{"formula": "InAlGa₂Sb₄", "sg": "Pmm2, no. 25", "case": "substitutional Cd on the Al site, site fraction 1/4", "xc": "GGA-PBE", "remark": "doubtful", "ΔE_sub [eV]": 0.50}
{"formula": "LuAu₃Al₇", "sg": "R3̄c, no. 167", "case": "substitutional Cd on the Au site, site fraction 1/12", "xc": "r²SCAN+D3(BJ)-ATM", "remark": "doubtful: it includes the strain energy of another functional's geometry", "ΔE_sub [eV]": 2.07}